Task: estimate the PBEsol result for Al substituting for Ru at the RuAl(110)/Si-terminated 3C-SiC(111) coincidence interface (1 antisite/1.64 nm², 13:20 surface-cell match, twist angle 16.1°, strain in SiC of 0.8% and -1.3%) (remark: not checked against measurements; an idealized interface, with no sites tried inside the SiC).
Answer: energy of the solute at its most stable segregation site minus that on a substitutional site in bulk RuAl -0.53 eV

Q: What does ωB97X-D3(BJ) give for gaseous HfCl2(OH)2⁻ (doublet, anion of: dichlorodihydroxohafnium)?
A: The zero-point vibrational energy is 0.730 eV, the lowest normal-mode frequency (harmonic) is 48 1/cm and the highest normal-mode frequency (harmonic) is 3950 1/cm.